## diffusion of Zn along the Σ11 (113)[1-10] symmetric tilt GB in fcc Cu
DFT (PBEsol) results
remark: the same calculation in r2SCAN missed its lab check
energy change on segregation from the lowest-energy site in bulk Cu (negative if energetically favourable): -0.08 eV

## F diffusion along the coincidence interface of Cu(111) with bcc Ta(110), surface cell ratio 14:10, misorientation 10.2°, Ta strain ε1 = 3.1%, ε2 = -2.7%
RPBE results
remark: the same calculation in r2SCAN missed its lab check; an idealized interface
energy change on segregation from the lowest-energy site in bulk Cu (negative if energetically favourable): -1.48 eV

## Si interface diffusion at the Cu(111) ∥ TaN(0001) CSL interface (WC-type TaN, N termination), near-coincidence 4:3 cell, rotated through 30°, TaN layer under -0.6% and -0.6% in-plane strain
DFT (PBEsol) results
remark: the same calculation in r2SCAN missed its lab check; an idealized interface
energy change on segregation from the lowest-energy site in bulk Cu (negative if energetically favourable): -0.52 eV

## N migration along the Ti-terminated Cu(111)/TiN(111) coincidence interface, near-coincidence 4:3 cell, rotated through 30°, TiN layer under -2.4% and -2.4% in-plane strain
r2SCAN meta-GGA results
remark: this method missed its lab check; an idealized interface
energy change on segregation from the lowest-energy site in bulk Cu (negative if energetically favourable): -3.12 eV

## Ag diffusion along the coincident-site Cu(111)/SiO2(0001) heterointerface (O-terminated α-quartz SiO2), near-coincidence 4:1 cell, rotated through 0°, SiO2 layer under 2.8% and 2.8% in-plane strain
RPBE results
remark: the same calculation in r2SCAN missed its lab check; an idealized interface
energy change on segregation from the lowest-energy site in bulk Cu (negative if energetically favourable): -0.23 eV

## S diffusion along the coherent interface of Cu(111) with two sheets of h-BN, near-coincidence 1:1 cell, rotated through 0°, BN layer under 0.7% and 0.7% in-plane strain
r2SCAN+rVV10 results
remark: the same calculation in r2SCAN missed its lab check; an idealized interface
energy change on segregation from the lowest-energy site in bulk Cu (negative if energetically favourable): -1.53 eV

## B diffusion along the coincidence interface of Cu(111) with Si-terminated 3C-SiC(111), matched at 13:9 surface cells, rotated by 13.9°, SiC strained by -1.4% and -1.4%
DFT (PBEsol) results
remark: the same calculation in r2SCAN missed its lab check; an idealized interface
energy change on segregation from the lowest-energy site in bulk Cu (negative if energetically favourable): -1.01 eV